| formula | symmetry | system | functional | quadrupole coupling eQVzz/h of ²⁷Al [MHz] | field-gradient asymmetry η | net spin on the atom (in its Voronoi cell) [electrons] | net s spin on the atom (in its PAW sphere) [electrons] | net p spin on the atom (in its PAW sphere) [electrons] | net d spin on the atom (in its PAW sphere) [electrons] |
|---|---|---|---|---|---|---|---|---|---|
| sapphire (aluminium oxide) | - | P substituting for O (P_{O}), charge 0, spin 1/2, about C2 symmetry, nucleus: Al with 5 O at 1.79 to 2.14 Å and 1 P at 2.24 Å, 2.24 Å from the atom with the most spin, mean of 2 alike | HSE06 | -12.0 | 0.30 | 0.043 | 0.006 | 0.011 | 0.006 |
| wurtzite aluminium nitride | P63mc | As substituting for N (As_{N}), charge +2, spin 1, about Cs symmetry, nucleus: Al with 3 N at 1.84 to 1.86 Å and 1 As at 2.31 Å, 2.31 Å from the atom with the most spin | HSE06 | 11.5 | 0.39 | 0.021 | -0.002 | 0.001 | 0.005 |